{"formula": "(11-20)-oriented CsBrF6 surface", "sg": "R-3m", "case": "film thickness 5.8 Å", "xc": "PBEsol+D3", "ionization energy [eV]": 7.95}